Relaxed structures from a DFT study of Be on Si's site at the C core of the basal 30° Shockley partial in SiC (P63mc)

They can include metastable forms and reference structures, such as a clean host or a free molecule. Learned potentials proposed many of the starting structures, and made any amorphous part.

The defect in the dipole's cell (BeC448Si447, charge +2), relaxed in r2SCAN:
896
Lattice="19.1785 -20.1684 -0.681 18.2296 20.1684 0.7312 0 0 12.3107" pbc="T T T"
C 20.72 -0.311 0.018
Si 20.82 -2.201 0.136
C 15.356 -0.338 0.051
C 17.269 -17.957 0.184
Si 20.834 -17.33 0.193
C 20.886 -15.441 0.246
C 20.9 -5.352 0.243
Si 19.106 -4.73 0.228
C 19.059 -2.834 0.156
C 24.452 -2.792 0.195
Si 15.486 -2.224 0.184
Si 26.234 -2.169 0.231
C 15.552 -15.435 0.279
Si 19.115 -14.807 0.255
C 19.14 -12.913 0.288
C 24.5 -12.924 0.313
Si 15.589 -12.286 0.322
Si 20.926 -12.289 0.289
C 15.594 -10.406 0.324
C 20.933 -10.397 0.301
Si 17.371 -9.772 0.301
Si 22.714 -9.764 0.322
C 17.365 -7.881 0.284
C 22.708 -7.861 0.317
Si 15.585 -7.263 0.299
Si 20.919 -7.245 0.284
C 15.567 -5.38 0.271
Si 13.786 -4.761 0.314
Si 24.477 -4.702 0.28
C 13.744 -2.872 0.276
C 13.806 -12.904 0.362
C 10.257 -10.392 0.431
C 26.288 -10.403 0.382
Si 12.038 -9.775 0.378
Si 28.072 -9.774 0.447
C 12.035 -7.897 0.36
Si 10.254 -7.291 0.428
Si 26.285 -7.223 0.389
C 10.25 -5.422 0.441
C 26.282 -5.305 0.358
Si 10.264 -2.387 0.408
C 28.067 -7.857 0.471
Si 8.479 -4.792 0.515
Si 29.893 -4.71 0.531
C 31.67 -5.348 0.587
C 8.484 -2.91 0.566
C 29.927 -2.796 0.583
C 3.219 -2.843 0.671
Si 4.997 -2.22 0.664
Si 31.748 -2.199 0.673
Si 8.619 0.265 0.666
C 5.07 -0.325 0.761
C 31.845 -0.297 0.814
Si 3.32 0.315 0.781
Si 35.422 0.322 0.829
Si 30.129 0.376 0.866
C 3.423 2.205 0.874
Si 7.041 2.796 0.945
C 8.836 2.122 1
C 30.208 2.246 1.011
Si 33.747 2.85 0.951
C 7.086 4.69 0.997
Si 5.301 5.341 0.964
Si 7.112 7.859 1.039
Si 28.499 2.946 1.145
Si 10.696 5.295 1.119
Si 32.024 5.38 1.063
C 10.689 7.211 1.12
C 12.491 4.673 1.245
C 28.477 4.795 1.165
Si 26.703 5.423 1.248
C 26.708 7.293 1.237
Si 12.472 7.848 1.199
Si 28.486 7.908 1.175
C 12.464 9.752 1.21
Si 24.925 10.403 1.233
C 24.93 12.283 1.231
Si 12.473 12.918 1.241
C 24.997 2.268 1.332
Si 12.511 2.771 1.338
C 23.181 4.757 1.327
Si 16.07 5.343 1.316
Si 21.396 5.378 1.344
C 16.051 7.242 1.276
C 21.383 7.266 1.31
Si 17.824 7.875 1.3
Si 23.15 7.901 1.288
C 17.817 9.765 1.29
C 23.15 9.778 1.27
Si 14.248 10.386 1.257
Si 19.595 10.4 1.293
C 14.252 12.291 1.277
C 19.604 12.293 1.302
Si 17.827 12.914 1.307
Si 23.159 12.911 1.277
C 17.852 14.805 1.338
C 23.176 14.793 1.31
Si 16.082 15.436 1.333
Si 21.411 15.432 1.342
C 14.33 2.181 1.409
C 19.703 2.215 1.427
Si 17.907 2.834 1.418
Si 23.207 2.877 1.382
C 17.863 4.723 1.352
C 16.13 17.334 1.392
Si 17.924 17.963 1.414
C 23.38 -0.294 1.549
Si 19.798 0.321 1.532
Si 25.09 0.394 1.483
C 17.999 19.859 1.492
C 18.05 -0.323 1.558
Si 14.433 0.29 1.576
C 19.93 -17.959 1.717
Si 18.17 -17.326 1.732
C 16.396 -2.848 1.724
C 21.74 -2.82 1.697
Si 18.148 -2.211 1.679
Si 23.507 -2.188 1.699
C 12.636 -0.364 1.665
C 18.215 -15.439 1.788
Si 16.451 -14.802 1.818
Si 21.792 -14.813 1.795
C 21.818 -12.915 1.826
Si 18.254 -12.288 1.832
Si 23.606 -12.294 1.849
C 18.261 -10.402 1.838
Si 20.04 -9.768 1.837
C 14.698 -7.885 1.847
C 20.033 -7.872 1.824
Si 18.249 -7.254 1.816
C 18.229 -5.366 1.779
C 23.585 -5.334 1.82
Si 16.443 -4.741 1.79
Si 21.783 -4.72 1.776
C 27.192 -2.741 1.835
Si 12.836 -2.244 1.809
C 16.471 -12.913 1.852
Si 12.925 -12.274 1.912
C 12.927 -10.401 1.908
C 23.61 -10.396 1.868
Si 14.705 -9.773 1.866
Si 25.394 -9.765 1.912
C 25.388 -7.85 1.918
Si 12.918 -7.271 1.887
Si 23.598 -7.235 1.86
C 12.901 -5.389 1.872
Si 27.186 -4.681 1.908
Si 9.364 -9.774 1.981
C 9.363 -7.902 1.972
Si 7.59 -7.276 2.033
Si 28.967 -7.233 2.028
C 28.973 -5.319 2.042
Si 11.123 -4.778 1.967
C 11.081 -2.861 1.995
C 7.598 -5.402 2.061
Si 5.838 -4.75 2.117
Si 32.582 -4.726 2.149
Si 7.66 -2.26 2.147
Si 29.017 -2.187 2.114
C 5.874 -2.856 2.178
C 32.625 -2.823 2.211
Si 2.349 -2.208 2.221
C 7.801 -0.367 2.238
Si 34.432 -2.204 2.255
C 2.418 -0.313 2.298
C 29.149 -0.273 2.348
Si 0.667 0.32 2.314
Si 6.011 0.293 2.299
C 34.508 -0.306 2.351
Si 32.757 0.335 2.377
Si 4.34 2.824 2.432
C 6.118 2.179 2.45
C 32.843 2.22 2.483
C 4.392 4.716 2.487
Si 9.78 2.731 2.626
Si 31.106 2.875 2.555
C 9.789 4.647 2.624
C 31.124 4.752 2.607
Si 8 5.311 2.56
C 8.007 7.223 2.583
Si 9.793 7.847 2.65
C 27.591 2.336 2.708
Si 29.371 5.418 2.691
C 29.373 7.289 2.702
C 9.787 9.755 2.675
Si 11.57 10.388 2.74
Si 27.602 0.542 2.753
C 25.823 4.793 2.808
Si 13.391 5.323 2.787
C 13.374 7.228 2.751
C 18.72 7.255 2.846
C 24.042 7.284 2.825
Si 15.152 7.862 2.803
Si 20.489 7.887 2.846
Si 25.814 7.909 2.782
C 15.143 9.758 2.802
C 20.485 9.772 2.831
C 25.815 9.778 2.764
Si 16.924 10.393 2.827
Si 22.26 10.405 2.814
C 11.569 12.301 2.766
C 16.931 12.292 2.841
C 22.269 12.292 2.818
Si 15.153 12.913 2.826
Si 20.495 12.916 2.843
C 11.602 2.132 2.885
C 22.355 2.231 2.938
Si 15.232 2.82 2.936
Si 25.817 2.937 2.85
C 15.189 4.71 2.856
C 20.526 4.737 2.893
Si 18.739 5.361 2.885
Si 24.043 5.406 2.852
C 15.176 14.809 2.856
C 20.518 14.803 2.874
Si 18.75 15.435 2.887
C 18.794 17.33 2.944
C 17.036 2.204 2.968
Si 20.567 2.85 2.953
C 15.4 -0.338 3.105
C 20.705 -0.312 3.089
C 26.037 -0.267 3.079
Si 17.144 0.309 3.074
Si 22.443 0.339 3.059
C 19.055 -2.835 3.233
Si 20.814 -2.201 3.213
C 17.268 -17.957 3.26
Si 20.837 -17.331 3.269
C 20.887 -15.441 3.324
Si 19.116 -14.807 3.333
C 15.568 -5.379 3.345
C 20.899 -5.354 3.321
Si 19.105 -4.73 3.306
C 13.75 -2.872 3.333
C 24.444 -2.794 3.275
Si 15.495 -2.225 3.251
Si 26.225 -2.166 3.315
Si 11.788 0.251 3.279
C 15.552 -15.434 3.355
C 13.806 -12.903 3.439
C 19.141 -12.913 3.365
C 24.499 -12.922 3.39
Si 15.588 -12.285 3.398
Si 20.926 -12.289 3.367
C 15.593 -10.405 3.399
C 20.932 -10.398 3.379
Si 17.371 -9.772 3.378
Si 22.714 -9.765 3.4
C 12.035 -7.896 3.437
C 17.365 -7.881 3.36
C 22.707 -7.862 3.395
Si 15.586 -7.262 3.376
Si 20.918 -7.246 3.361
C 26.28 -5.306 3.438
Si 13.788 -4.76 3.388
Si 24.474 -4.703 3.36
C 10.257 -10.391 3.509
C 26.288 -10.403 3.46
Si 12.038 -9.774 3.454
Si 28.071 -9.773 3.524
C 28.067 -7.856 3.549
Si 10.255 -7.289 3.497
Si 26.284 -7.223 3.469
C 10.25 -5.421 3.511
Si 8.48 -4.791 3.601
Si 29.89 -4.704 3.612
Si 10.233 -2.32 3.627
C 31.668 -5.345 3.665
C 8.477 -2.918 3.669
C 3.221 -2.843 3.744
C 29.92 -2.787 3.665
Si 5 -2.219 3.734
Si 31.741 -2.194 3.752
C 5.078 -0.325 3.81
Si 3.327 0.314 3.842
C 31.828 -0.292 3.894
Si 8.594 0.266 3.868
Si 35.421 0.323 3.903
C 3.425 2.204 3.95
Si 30.1 0.38 3.987
Si 7.036 2.806 4.027
Si 33.745 2.851 4.028
Si 5.3 5.344 4.042
C 8.81 2.14 4.09
C 30.196 2.253 4.092
C 7.08 4.697 4.075
Si 32.023 5.381 4.141
Si 7.111 7.859 4.117
C 10.219 -0.507 4.167
Si 28.478 2.951 4.246
C 28.478 4.805 4.241
Si 10.701 5.297 4.194
C 10.69 7.213 4.196
C 12.503 4.689 4.318
Si 26.704 5.427 4.328
C 26.707 7.297 4.315
Si 12.473 7.85 4.276
Si 28.485 7.91 4.252
C 12.465 9.754 4.287
C 23.149 9.779 4.348
Si 14.248 10.388 4.334
Si 24.925 10.404 4.311
C 24.93 12.283 4.31
Si 12.472 12.92 4.319
C 24.985 2.261 4.41
Si 12.537 2.795 4.413
C 17.864 4.725 4.431
C 23.178 4.757 4.406
Si 16.072 5.347 4.396
Si 21.395 5.378 4.422
C 16.051 7.245 4.354
C 21.382 7.267 4.388
Si 17.825 7.876 4.378
Si 23.149 7.902 4.366
C 17.818 9.766 4.368
Si 19.595 10.4 4.372
C 14.252 12.293 4.355
C 19.604 12.294 4.381
Si 17.828 12.914 4.386
Si 23.159 12.911 4.353
C 17.853 14.806 4.416
C 23.176 14.794 4.385
Si 16.082 15.436 4.41
Si 21.411 15.432 4.418
C 14.36 2.191 4.48
C 19.706 2.215 4.507
Si 17.911 2.836 4.499
Si 23.206 2.875 4.46
C 16.13 17.334 4.467
Si 17.924 17.963 4.492
C 18.052 -0.321 4.639
C 23.346 -0.294 4.61
Si 14.541 0.296 4.64
Si 19.798 0.321 4.612
Si 25.065 0.374 4.563
C 17.998 19.859 4.57
C 12.851 -0.367 4.715
C 19.933 -17.96 4.794
Si 18.171 -17.328 4.809
C 16.391 -2.846 4.802
C 21.732 -2.823 4.773
Si 18.146 -2.21 4.758
Si 23.495 -2.184 4.775
C 18.215 -15.44 4.865
Si 16.45 -14.802 4.895
Si 21.79 -14.81 4.873
C 16.47 -12.912 4.929
C 21.817 -12.913 4.904
Si 18.254 -12.288 4.909
Si 23.606 -12.295 4.928
C 18.26 -10.402 4.916
C 23.61 -10.396 4.946
Si 14.71 -9.775 4.944
Si 20.04 -9.768 4.915
C 14.708 -7.895 4.925
C 20.032 -7.872 4.902
Si 18.248 -7.253 4.894
Si 23.597 -7.236 4.938
C 12.932 -5.42 4.948
C 18.226 -5.365 4.857
C 23.582 -5.337 4.897
Si 16.44 -4.738 4.869
Si 21.78 -4.721 4.854
C 27.192 -2.738 4.91
Si 12.884 -2.256 4.883
Si 12.926 -12.27 4.99
C 12.929 -10.397 4.985
Si 25.394 -9.764 4.99
C 25.388 -7.849 4.997
Si 12.933 -7.285 4.964
Si 11.161 -4.834 5.034
Si 27.187 -4.674 4.986
C 11.175 -3.006 5.046
Si 9.366 -9.767 5.059
C 9.367 -7.889 5.052
Si 7.59 -7.274 5.112
Si 28.967 -7.232 5.105
C 7.594 -5.402 5.142
C 28.973 -5.319 5.119
Si 5.832 -4.753 5.195
Si 32.583 -4.726 5.226
Si 7.609 -2.246 5.222
Si 29.015 -2.159 5.206
C 5.849 -2.866 5.257
C 32.629 -2.823 5.283
Si 2.358 -2.208 5.299
Si 34.433 -2.203 5.33
C 7.621 -0.354 5.324
C 2.437 -0.312 5.376
C 34.514 -0.305 5.422
Si 0.675 0.319 5.391
Si 5.934 0.308 5.383
Si 32.767 0.336 5.45
C 29.141 -0.257 5.473
C 6.101 2.192 5.529
Si 4.335 2.834 5.511
C 32.844 2.222 5.557
Si 31.103 2.876 5.632
C 4.387 4.722 5.565
Si 8.005 5.311 5.635
Si 9.808 2.742 5.686
C 9.797 4.656 5.699
C 31.125 4.755 5.684
C 8.008 7.223 5.661
Si 9.794 7.847 5.727
C 27.584 2.376 5.78
Si 29.374 5.429 5.764
C 13.374 7.232 5.83
C 29.376 7.297 5.778
C 9.787 9.756 5.753
C 25.816 9.782 5.842
Si 11.57 10.389 5.818
C 11.57 12.301 5.843
C 10.262 -0.504 5.906
C 11.643 2.157 5.934
Si 25.827 2.941 5.914
C 15.191 4.715 5.937
C 25.818 4.801 5.885
Si 13.392 5.328 5.87
Si 24.043 5.408 5.929
C 18.72 7.255 5.925
C 24.04 7.287 5.903
Si 15.152 7.864 5.882
Si 20.489 7.887 5.925
Si 25.814 7.912 5.86
C 15.144 9.759 5.88
C 20.486 9.772 5.909
Si 16.925 10.393 5.904
Si 22.261 10.406 5.892
C 16.931 12.292 5.919
C 22.27 12.295 5.896
Si 15.153 12.913 5.904
Si 20.496 12.917 5.921
C 15.177 14.809 5.933
C 17.041 2.207 6.049
C 22.357 2.23 6.02
Si 15.235 2.825 6.019
Si 20.569 2.85 6.034
C 20.526 4.737 5.972
Si 18.739 5.361 5.964
C 20.52 14.804 5.953
Si 18.752 15.436 5.965
C 18.799 17.332 6.021
C 25.944 -0.285 6.085
Si 22.443 0.338 6.135
Si 27.579 0.559 6.136
C 15.428 -0.331 6.205
C 20.706 -0.313 6.174
Si 11.906 0.268 6.195
Si 17.159 0.312 6.17
C 17.268 -17.957 6.336
Si 20.836 -17.331 6.348
C 19.054 -2.834 6.312
C 24.43 -2.802 6.349
Si 15.499 -2.217 6.338
Si 20.813 -2.202 6.292
C 15.551 -15.434 6.433
C 20.886 -15.442 6.401
Si 19.115 -14.808 6.411
C 19.141 -12.914 6.443
Si 20.926 -12.289 6.445
C 17.364 -7.88 6.439
Si 20.918 -7.246 6.439
C 15.567 -5.377 6.426
C 20.898 -5.354 6.399
Si 19.105 -4.73 6.384
Si 24.47 -4.704 6.437
C 13.752 -2.865 6.429
Si 26.202 -2.15 6.37
C 13.805 -12.902 6.517
C 24.501 -12.925 6.468
Si 15.588 -12.285 6.477
C 15.593 -10.404 6.48
C 20.932 -10.398 6.457
C 26.288 -10.403 6.538
Si 12.039 -9.77 6.533
Si 17.371 -9.771 6.456
Si 22.714 -9.765 6.478
C 12.035 -7.891 6.515
C 22.707 -7.862 6.473
Si 15.585 -7.259 6.454
Si 26.284 -7.22 6.546
C 26.28 -5.302 6.516
Si 13.789 -4.749 6.468
Si 10.263 -2.297 6.514
C 10.258 -10.39 6.587
Si 28.072 -9.772 6.602
C 28.067 -7.855 6.626
Si 10.257 -7.279 6.583
C 10.256 -5.405 6.594
C 31.672 -5.348 6.742
Si 8.487 -4.776 6.667
Si 29.896 -4.705 6.687
C 8.499 -2.897 6.714
C 29.936 -2.797 6.738
C 3.226 -2.842 6.828
Si 5.007 -2.218 6.819
Si 31.754 -2.195 6.827
Si 8.692 0.262 6.762
C 5.082 -0.325 6.92
Si 3.329 0.314 6.939
C 31.874 -0.295 6.968
Si 35.421 0.322 6.979
Si 30.149 0.355 7.037
C 3.426 2.203 7.03
C 8.851 2.124 7.145
Si 7.058 2.793 7.094
Si 33.746 2.85 7.104
Si 5.305 5.339 7.118
C 30.201 2.247 7.166
C 7.089 4.689 7.15
Si 32.023 5.382 7.218
Si 7.112 7.859 7.194
Si 28.485 2.984 7.294
C 28.489 4.831 7.318
Si 10.7 5.297 7.274
C 10.689 7.214 7.275
Si 28.487 7.911 7.33
C 12.5 4.692 7.396
Si 26.708 5.431 7.4
C 16.051 7.245 7.434
C 26.708 7.301 7.392
Si 12.473 7.849 7.355
Si 23.15 7.902 7.444
C 12.465 9.754 7.366
C 17.818 9.766 7.446
C 23.15 9.779 7.426
Si 14.249 10.387 7.412
Si 19.595 10.4 7.449
Si 24.926 10.405 7.39
C 14.253 12.291 7.433
C 24.931 12.286 7.39
Si 12.474 12.919 7.397
Si 23.16 12.913 7.434
C 24.999 2.255 7.486
Si 12.515 2.788 7.497
Si 23.215 2.872 7.538
C 17.864 4.725 7.511
C 23.181 4.755 7.483
Si 16.071 5.347 7.477
Si 21.397 5.376 7.5
C 21.383 7.266 7.466
Si 17.824 7.875 7.457
C 19.604 12.294 7.458
Si 17.828 12.914 7.463
C 17.852 14.806 7.493
C 23.179 14.796 7.468
Si 16.082 15.437 7.487
Si 21.413 15.433 7.498
C 16.129 17.335 7.544
Si 25.067 0.362 7.623
C 14.349 2.195 7.556
C 19.707 2.216 7.588
Si 17.911 2.836 7.58
Si 17.924 17.963 7.568
C 17.998 19.859 7.644
C 18.063 -0.321 7.729
C 23.348 -0.298 7.704
Si 14.475 0.297 7.703
Si 19.805 0.322 7.698
Si 18.151 -2.21 7.839
C 12.746 -0.335 7.766
C 19.929 -17.959 7.871
Si 18.169 -17.328 7.887
C 18.214 -15.44 7.943
Si 21.793 -14.814 7.95
C 18.229 -5.365 7.935
Si 16.444 -4.739 7.946
Si 21.781 -4.721 7.932
C 16.4 -2.847 7.882
C 21.732 -2.823 7.854
Si 23.497 -2.188 7.853
Si 16.45 -14.803 7.973
C 16.471 -12.913 8.007
C 21.818 -12.916 7.981
Si 18.254 -12.289 7.987
Si 23.607 -12.294 8.004
C 18.261 -10.402 7.994
C 23.61 -10.396 8.023
Si 14.705 -9.769 8.022
Si 20.04 -9.768 7.993
C 14.696 -7.88 8.002
C 20.032 -7.872 7.98
Si 12.916 -7.262 8.041
Si 18.249 -7.253 7.971
Si 23.597 -7.235 8.017
C 12.899 -5.376 8.025
C 23.583 -5.335 7.977
C 27.206 -2.72 7.978
Si 12.854 -2.178 7.963
Si 12.926 -12.27 8.068
C 12.929 -10.397 8.063
Si 9.365 -9.771 8.135
Si 25.394 -9.764 8.067
C 9.365 -7.896 8.126
C 25.388 -7.849 8.074
Si 11.127 -4.743 8.114
Si 27.191 -4.665 8.058
C 11.086 -2.795 8.136
Si 7.594 -7.269 8.189
Si 28.967 -7.231 8.182
C 7.607 -5.389 8.218
C 28.976 -5.318 8.196
Si 5.845 -4.743 8.273
Si 32.584 -4.727 8.304
C 5.893 -2.848 8.337
Si 7.687 -2.244 8.295
Si 29.052 -2.169 8.278
C 32.632 -2.825 8.365
Si 2.35 -2.207 8.375
Si 34.436 -2.203 8.41
C 7.863 -0.354 8.386
Si 6.035 0.294 8.447
C 2.417 -0.312 8.451
C 34.523 -0.307 8.506
Si 0.665 0.32 8.468
Si 32.776 0.332 8.532
Si 27.645 0.554 8.514
C 29.279 -0.292 8.573
C 6.13 2.179 8.604
C 32.849 2.22 8.636
Si 4.345 2.822 8.585
C 4.394 4.714 8.642
Si 31.108 2.873 8.702
Si 8.005 5.311 8.711
C 8.007 7.224 8.738
Si 9.819 2.722 8.762
C 9.787 4.649 8.777
C 31.126 4.753 8.762
Si 29.376 5.428 8.845
Si 9.793 7.847 8.805
C 9.787 9.756 8.831
C 27.624 2.373 8.86
Si 13.387 5.321 8.947
C 13.373 7.228 8.911
C 29.376 7.297 8.861
Si 25.815 7.91 8.937
C 25.816 9.78 8.92
Si 11.57 10.388 8.895
C 11.57 12.3 8.921
C 11.6 2.14 9.002
Si 25.852 2.932 8.985
C 15.187 4.71 9.016
C 25.828 4.795 8.959
Si 18.739 5.361 9.043
Si 24.049 5.404 9.004
C 18.72 7.255 9.003
C 24.043 7.284 8.98
Si 15.151 7.862 8.961
Si 20.49 7.887 9.002
C 15.143 9.758 8.958
C 20.486 9.772 8.987
Si 16.924 10.393 8.982
Si 22.26 10.406 8.969
C 16.932 12.291 8.996
C 22.268 12.293 8.973
Si 15.154 12.912 8.981
Si 20.495 12.916 8.998
C 15.178 14.808 9.011
C 20.518 14.803 9.03
Si 18.75 15.436 9.042
C 17.033 2.204 9.127
C 22.36 2.231 9.098
Si 15.226 2.816 9.091
Si 20.57 2.85 9.113
C 20.527 4.736 9.051
C 18.795 17.331 9.098
C 26.075 -0.245 9.194
Si 17.14 0.309 9.24
Si 22.452 0.34 9.22
Be 12.113 0.405 9.216
C 15.399 -0.338 9.267
C 20.713 -0.312 9.262
C 17.269 -17.958 9.416
Si 20.836 -17.331 9.423
C 19.056 -2.834 9.394
C 24.453 -2.788 9.423
Si 15.494 -2.223 9.407
Si 20.817 -2.201 9.373
Si 26.236 -2.135 9.447
C 15.552 -15.435 9.511
C 20.887 -15.442 9.478
Si 19.115 -14.808 9.487
C 19.141 -12.914 9.52
C 24.499 -12.922 9.545
Si 20.926 -12.289 9.522
C 20.932 -10.398 9.534
Si 17.371 -9.772 9.533
C 17.365 -7.88 9.515
Si 15.586 -7.261 9.531
Si 20.919 -7.246 9.518
C 15.568 -5.379 9.501
C 20.899 -5.353 9.479
Si 13.789 -4.755 9.539
Si 19.105 -4.73 9.463
Si 24.479 -4.697 9.512
C 13.75 -2.871 9.485
C 13.806 -12.904 9.595
Si 15.588 -12.286 9.553
C 15.594 -10.405 9.554
C 26.288 -10.403 9.615
Si 12.039 -9.773 9.608
Si 22.714 -9.765 9.556
C 12.036 -7.894 9.591
C 22.707 -7.862 9.551
Si 10.258 -7.285 9.647
Si 26.286 -7.22 9.621
C 26.284 -5.3 9.589
C 10.258 -10.391 9.666
Si 28.072 -9.773 9.679
C 28.068 -7.856 9.703
C 10.257 -5.412 9.66
C 31.674 -5.352 9.82
Si 8.491 -4.785 9.76
Si 29.897 -4.713 9.766
C 8.495 -2.892 9.836
C 29.94 -2.809 9.822
Si 10.288 -2.336 9.807
C 3.223 -2.842 9.897
Si 5.003 -2.217 9.886
Si 31.757 -2.196 9.91
C 5.082 -0.322 9.956
Si 3.326 0.315 9.991
Si 8.571 0.325 10.033
C 31.878 -0.297 10.061
Si 35.424 0.321 10.062
Si 30.153 0.36 10.094
C 3.426 2.204 10.103
C 8.824 2.162 10.244
C 30.219 2.242 10.247
Si 7.034 2.816 10.179
Si 33.747 2.849 10.182
C 7.082 4.701 10.23
Si 5.299 5.346 10.197
Si 10.699 5.292 10.345
Si 32.024 5.381 10.295
Si 7.112 7.859 10.271
Si 28.506 2.95 10.359
C 28.487 4.804 10.401
C 10.689 7.21 10.352
Si 12.472 7.847 10.433
Si 28.487 7.91 10.41
C 12.464 9.752 10.444
Si 12.497 2.759 10.533
C 12.495 4.674 10.477
Si 26.71 5.423 10.476
C 16.05 7.242 10.512
C 21.384 7.266 10.543
C 26.709 7.295 10.47
Si 17.824 7.874 10.535
Si 23.151 7.901 10.52
C 17.817 9.765 10.524
C 23.15 9.778 10.503
Si 14.248 10.386 10.49
Si 19.594 10.4 10.527
Si 24.926 10.404 10.466
C 14.253 12.29 10.51
C 19.603 12.293 10.536
C 24.931 12.285 10.463
Si 12.474 12.917 10.474
Si 17.827 12.914 10.541
Si 23.159 12.913 10.507
C 23.177 14.796 10.538
C 14.33 2.176 10.63
C 25.004 2.271 10.559
Si 23.215 2.876 10.612
C 17.862 4.723 10.588
C 23.183 4.756 10.56
Si 16.068 5.343 10.553
Si 21.398 5.378 10.577
C 17.853 14.805 10.572
Si 16.083 15.436 10.566
Si 21.412 15.433 10.572
C 16.13 17.334 10.624
Si 17.924 17.963 10.647
C 10.018 -0.64 10.687
Si 25.114 0.397 10.675
C 19.702 2.215 10.665
Si 17.905 2.833 10.656
C 18 19.859 10.726
C 12.736 -0.409 10.834
C 18.043 -0.322 10.806
C 23.395 -0.291 10.782
Si 14.459 0.277 10.764
Si 19.795 0.321 10.776
C 19.932 -17.96 10.949
C 21.745 -2.818 10.93
Si 18.144 -2.21 10.917
Si 23.514 -2.185 10.928
Si 18.171 -17.328 10.965
C 18.215 -15.44 11.021
Si 21.789 -14.809 11.028
Si 18.247 -7.253 11.049
C 18.226 -5.365 11.013
Si 16.439 -4.739 11.025
Si 21.785 -4.719 11.009
C 16.388 -2.845 10.962
Si 12.875 -2.264 11.029
Si 16.45 -14.803 11.051
C 16.471 -12.912 11.084
C 21.816 -12.912 11.06
Si 12.926 -12.273 11.146
Si 18.254 -12.288 11.065
Si 23.606 -12.294 11.083
C 12.928 -10.399 11.14
C 18.26 -10.402 11.071
C 23.61 -10.396 11.101
Si 14.71 -9.778 11.099
Si 20.04 -9.768 11.07
Si 25.394 -9.764 11.145
C 14.709 -7.898 11.08
C 20.031 -7.872 11.058
Si 12.936 -7.291 11.118
Si 23.599 -7.234 11.093
C 12.937 -5.428 11.102
C 23.587 -5.332 11.052
Si 27.189 -4.675 11.136
C 27.2 -2.733 11.061
Si 9.366 -9.768 11.213
C 9.367 -7.89 11.203
C 25.389 -7.848 11.151
Si 11.165 -4.858 11.194
C 11.184 -3.038 11.227
Si 7.59 -7.275 11.265
Si 28.967 -7.235 11.26
C 7.594 -5.4 11.293
C 28.974 -5.322 11.274
Si 5.83 -4.754 11.349
Si 29.028 -2.186 11.341
Si 32.584 -4.729 11.382
C 5.846 -2.866 11.413
C 32.632 -2.828 11.445
Si 7.6 -2.249 11.385
Si 2.356 -2.208 11.452
Si 34.436 -2.204 11.489
C 2.436 -0.312 11.527
C 7.601 -0.344 11.491
Si 0.675 0.318 11.546
Si 5.909 0.316 11.533
C 29.181 -0.278 11.583
C 34.521 -0.308 11.589
Si 32.777 0.332 11.608
C 6.098 2.196 11.682
C 32.851 2.219 11.718
Si 4.329 2.838 11.665
C 4.386 4.724 11.72
Si 31.114 2.874 11.778
C 31.127 4.752 11.841
Si 8.002 5.312 11.792
C 8.007 7.223 11.816
Si 27.62 0.54 11.898
C 27.602 2.336 11.929
Si 9.795 2.745 11.85
C 9.793 4.653 11.858
Si 29.374 5.419 11.921
C 29.375 7.289 11.939
Si 9.794 7.846 11.882
C 9.787 9.755 11.908
C 25.827 4.793 12.039
Si 13.384 5.313 12.02
C 13.372 7.223 11.988
Si 15.15 7.86 12.038
Si 25.816 7.909 12.014
C 15.142 9.757 12.035
C 25.817 9.78 11.997
Si 11.57 10.387 11.973
Si 22.261 10.406 12.046
C 11.57 12.299 11.998
C 22.27 12.294 12.05
C 11.611 2.125 12.098
Si 25.827 2.937 12.07
C 15.183 4.703 12.092
C 20.528 4.736 12.127
Si 18.74 5.36 12.118
Si 24.046 5.405 12.083
C 18.721 7.254 12.08
C 24.044 7.284 12.058
Si 20.49 7.887 12.079
C 20.486 9.772 12.064
Si 16.924 10.392 12.06
C 16.931 12.29 12.074
Si 15.153 12.912 12.059
Si 20.496 12.916 12.075
C 15.178 14.807 12.089
C 20.519 14.804 12.107
Si 18.751 15.436 12.12
C 10.16 -0.574 12.153
C 17.023 2.202 12.204
C 22.363 2.231 12.172
Si 15.215 2.809 12.165
Si 20.57 2.85 12.187
C 18.798 17.332 12.176
C 26.067 -0.262 12.319
Si 11.854 0.238 12.308
Si 17.12 0.309 12.32
Si 22.463 0.341 12.292
